DFT results

We ran r2SCAN on r2SCAN+rVV10 geometries on a surface Hf atom (bonded to 6 O and H; 1.4 Å below the adsorbate-free surface's top heavy atom) beside intact adsorbed SiH2(NHtBu)2 on bare (1̄11) surface of monoclinic HfO₂ (coverage = 0.76/nm2) (remark: at best metastable, as a reacted form is lower) and found that its ground-state q_Bader(Hf) is 2.60 e and its atoms-in-molecules (AIM) charge on Hf with the core vacancy present and its charge counted is 2.71 e.
When an extra Hf atom in amorphous Ru70Ta30 (relaxed from the largest voids, mean over sites) is calculated with r2SCAN (remark: a learned potential made the glass), the Hf Bader charge at the local minimum is 1.50 e, the volume enclosed by the zero-flux surfaces around Hf at its equilibrium site is 12.7 Å^3, the magnetic moment of Hf at rest (not at a saddle point) is 0 μ_B and the shortest Hf–X distance (X = any atom), relaxed geometry is 2.57 Å.
We ran r2SCAN on the V_Si–F_O center in HfSiO₄ (hafnium silicate) (I4₁/amd) (charge -3, atom: Hf with 7 O at 1.97 to 2.41 Å and 1 F at 2.21 Å, 2.2 Å from the defect) and found that its Hf Bader charge q (ground state) is 2.72 e and its Bader charge difference Δq of Hf (defective minus pristine crystal) is -0.02 e.